Calculated properties

Calculations on a freestanding sheet of Ga₂TeSe (under +0.5% of biaxial strain in its plane) with LAK yield a computed widest gap near the Fermi level of 1.845 eV and a computed gap between filled and empty levels of 1.845 eV. Calculations on Bi substituting for Mg in MgIn2HfO6 (space group P-3m1) (1 in 4) with r²SCAN+SOC (remark: doubtful: it includes the strain energy of another functional's geometry) yield a substitution energy of 3.7 eV.